Computed values

C2H2* + O* -> CHC* + OH* on Mo (110) was studied in harmonic transition-state theory on optB88-vdW//rev-vdW-DF2 (remark: the same calculation in rev-vdW-DF2 missed its lab check on barriers), where its log10 of the forward rate coefficient in s⁻¹ per surface site at 200 °C, for unit coverages of the reactants equals -5.0, its log10 of the forward rate coefficient in s⁻¹ per surface site at 300 °C, for unit coverages of the reactants equals -1.8, its log10 of the forward rate coefficient in s⁻¹ per surface site at 400 °C, for unit coverages of the reactants equals 0.4 and its common logarithm of the rate constant of the back reaction in s⁻¹ per site, at 300 °C and unit coverages equals 7.7.
the reaction Ru(dmpd)2* → Ru(CH3C(CH)CHC(CH2)CH3)(dmpd)* + H* on Ru(10-15) (dmpd: 2,4-dimethylpentadienyl) was studied in harmonic transition-state theory on optB88-vdW//rev-vdW-DF2 (remark: the same calculation in rev-vdW-DF2 missed its lab check on barriers), where its log10 of the rate constant of the forward reaction in s⁻¹ at 200 °C equals 13.0, its log10 of the rate constant of the forward reaction in s⁻¹ at 300 °C equals 13.1, its log10 of the rate constant of the forward reaction in s⁻¹ at 400 °C equals 13.1, its common logarithm of the rate constant of the back reaction in s⁻¹ per site, at 300 °C and unit coverages equals -1.4 and its log10 γ at 300 °C, γ = reaction probability per gas-surface collision equals 0.0.